According to PET-MAD-S 1.6 (machine-learned potential), neutral Va_Se (site 2 of 4) in a sheet of BiSb3Se4Te2 (20-atom host supercell, chemical potentials taken from the elemental phases) has a formation energy of 1.42 eV.